Computed values

Formula  Symmetry  Case  Method  Remark  Anharmonic fundamental frequency in the independent-mode approximation [cm^-1]  First overtone ν02 (anharmonic) [cm^-1]  Anharmonic fundamental ν01 after H → D isotopic substitution [cm^-1]  Anharmonic isotopic frequency ratio ν_H/νD  Relative anharmonic correction to the harmonic frequency [%]
CuAu-type As2GaIn  -  complex formed by a vacant indium site and hydrogen in an interstitial position, In and Ga in alternate (001) planes (the real alloy is mostly random), charge -2, Cs symmetry, local vibrational mode: the highest of 3, mainly a stretch of As-H  r²SCAN  -  2039  3959  1476  1.382  -5.3
zinc-blende GaP  F-43m  S on P's site next to interstitial H, charge 0, C3v symmetry, local vibrational mode: the highest of 3 found about its light atoms, mainly a stretch of Ga-H  r²SCAN  the neighbours' giving way would lower it by roughly 2%  1635  3215  1174  1.393  -3.5
molybdenite (MoS2)  P63/mmc  complex formed by a vacant molybdenum site and hydrogen in an interstitial position, 2H polytype, at the measured lattice, charge -3, Cs symmetry, local vibrational mode: the highest of 3, mainly a stretch of S-H  r²SCAN  the structure may be metastable in r2SCAN  2435  4745  1773  1.374  -4.8